First-principles data

Formula & Symmetry & System & Functional & Result & measured \\
\hline
Ca2AlF7 & Pnma, orthorhombic & - & r2SCAN+rVV10 & volumetric mass density 3.16 g/cc; formation energy with respect to competing phases 5 meV per atom; cohesive energy 5.57 eV atom⁻¹ & - \\
Hf4C2N & C2/m, monoclinic & - & DFT-r2SCAN & volumetric mass density 12.86 g/cc; formation energy with respect to competing phases 96 meV per atom; cohesive energy 7.69 eV atom⁻¹; density of states at the Fermi level 0.31 per eV per atom & - \\
zinc-blende InAs & - & - & DFT-r2SCAN & volumetric mass density 5.53 g/cc; formation energy with respect to competing phases -310 meV per atom; cohesive energy 3.02 eV atom⁻¹ & density = 5.67 g/cm³, cohesive energy = 131.5 kcal/mol (atomization energy per formula unit) \\
Ca2NiPtP2 & Pmc2_1, orthorhombic & - & DFT-r2SCAN & volumetric mass density 5.81 g/cc; cohesive energy 4.70 eV atom⁻¹; density of states at the Fermi level 0.438 per eV per atom & - \\
CeHfO4 & C2/c, monoclinic & - & DFT-r2SCAN & volumetric mass density 8.29 g/cc; formation energy with respect to competing phases 60 meV per atom; cohesive energy 7.32 eV atom⁻¹ & - \\
LiNiO2 & C2/m, monoclinic & - & DFT-r2SCAN & volumetric mass density 4.89 g/cc; formation energy with respect to competing phases 18 meV per atom; cohesive energy 4.52 eV atom⁻¹; density of states at the Fermi level 0.14 per eV per atom & LiNiO2 (layered, R-3m): density = 4.8 g/cm³ (theoretical (crystallographic) density) \\
La3ScO6 & Ia-3 & - & DFT-r2SCAN & volumetric mass density 5.57 g/cc; formation energy with respect to competing phases 119 meV per atom; cohesive energy 6.93 eV atom⁻¹ & - \\
huntite-type YGa3(BO3)4 & R32 & - & DFT-r2SCAN & volumetric mass density 4.62 g/cc; formation energy with respect to competing phases 5 meV per atom; cohesive energy 6.17 eV atom⁻¹ & - \\
claudetite (As2O3) & P21/c & - & r2SCAN+rVV10 & volumetric mass density 4.29 g/cc; formation energy with respect to competing phases -127 meV per atom; cohesive energy 4.23 eV atom⁻¹ & density = 4020 kg/m³ (monoclinic (claudetite II)), cohesive energy = 4.1007 eV per atom (claudetite, 0 K) \\
MgZr2Cu & P4/mmm, tetragonal & - & DFT-r2SCAN & volumetric mass density 5.60 g/cc; formation energy with respect to competing phases 100 meV per atom; cohesive energy 4.24 eV atom⁻¹; density of states at the Fermi level 0.48 per eV per atom & - \\
AgAl2 & I4/mcm, tetragonal & - & DFT-r2SCAN & volumetric mass density 5.16 g/cc; formation energy with respect to competing phases 125 meV per atom; cohesive energy 3.25 eV atom⁻¹; density of states at the Fermi level 0.33 per eV per atom & - \\
CuIn31P32 & P-43m, cubic & - & r2SCAN+rVV10 & volumetric mass density 4.75 g/cc; formation energy with respect to competing phases 28 meV per atom; cohesive energy 3.44 eV atom⁻¹; density of states at the Fermi level 0.24 per eV per atom & - \\
GdIr & Cmcm, orthorhombic & - & DFT-r2SCAN & volumetric mass density 13.25 g/cc; formation energy with respect to competing phases 46 meV per atom; cohesive energy 6.32 eV atom⁻¹; density of states at the Fermi level 0.21 per eV per atom & - \\
W54N & P4/mmm, tetragonal & without spin polarization & DFT-r2SCAN & volumetric mass density 19.04 g/cc; cohesive energy 7.88 eV atom⁻¹; density of states at the Fermi level 0.449 per eV per atom & - \\
Ba2CuO2Br & R-3m, rhombohedral & - & r2SCAN+rVV10 & volumetric mass density 4.85 g/cc; formation energy with respect to competing phases -6 meV per atom; cohesive energy 4.90 eV atom⁻¹ & - \\
Ca4Pd3Cu & Pmm2, orthorhombic & - & revTPSS & volumetric mass density 4.90 g/cc; density of states at the Fermi level 0.38 per eV per atom & - \\
In2TeSe & R3m, rhombohedral & - & DFT-r2SCAN & volumetric mass density 5.33 g/cc; formation energy with respect to competing phases 20 meV per atom; cohesive energy 2.96 eV atom⁻¹ & - \\
CaNb2Ir2 & I4/mmm, tetragonal & - & r2SCAN+rVV10 & volumetric mass density 9.93 g/cc; formation energy with respect to competing phases 21 meV per atom; cohesive energy 6.69 eV atom⁻¹; density of states at the Fermi level 0.53 per eV per atom & - \\
SrNiAl2 & Cmcm, orthorhombic & - & DFT-r2SCAN & volumetric mass density 3.99 g/cc; formation energy with respect to competing phases 23 meV per atom; cohesive energy 3.85 eV atom⁻¹; density of states at the Fermi level 0.49 per eV per atom & - \\
MgNiSiO4 & Pnma, orthorhombic & - & r2SCAN+U+rVV10 & volumetric mass density 4.11 g/cc; formation energy with respect to competing phases 29 meV per atom & - \\
Mg6AgIn3 & P2_1/m, monoclinic & - & DFT-r2SCAN & volumetric mass density 4.60 g/cc; formation energy with respect to competing phases 34 meV per atom; cohesive energy 2.15 eV atom⁻¹; density of states at the Fermi level 0.37 per eV per atom & - \\
gittinsite (CaZrSi2O7) & - & - & r2SCAN+rVV10 & volumetric mass density 3.67 g/cc; formation energy with respect to competing phases 14 meV per atom; cohesive energy 6.83 eV atom⁻¹ & density = 3.62 g/cm³ (gittinsite, calculated from X-ray cell) \\
Y2ZrO5 & Pnma & - & DFT-r2SCAN & volumetric mass density 5.08 g/cc; formation energy with respect to competing phases 77 meV per atom; cohesive energy 7.29 eV atom⁻¹ & - \\
YCu4P2 & P4_2/mnm, tetragonal & - & DFT-r2SCAN & volumetric mass density 6.85 g/cc; formation energy with respect to competing phases -7 meV per atom; cohesive energy 4.39 eV atom⁻¹; density of states at the Fermi level 0.23 per eV per atom & - \\